Crystal & System & Functional & Remark & Result \\
\hline
m-HfO2 (111) slab in vacuum (P21/c, 5 cation layers) & with 3 NH3 taken up on each face per 49 Å² cell & LDA on r2SCAN+rVV10 geometries & not checked against measurements & surface energy per unit area (mean of both faces, relative to the crystal and free NH3 at 0 K) 0.2 J/m2; E_rel w.r.t. monoclinic P21/c bulk and NH3(g) at 0 K 60.9 meV per cation; adsorption energy per NH3 relative to the bare film (negative if favorable) -1.459 eV \\
low-density amorphous InGaZnO4 (5.53 g/cm³) & O atom (bonded to 1 In and 3 Zn at 1.98 to 2.05 Å), defect-free, quenched sample 8 & HSE06 on r2SCAN geometries & such values missed their lab check; a learned potential made the glass; the sign means little, as η is near 1 & C_Q(¹⁷O) -3.20 MHz \\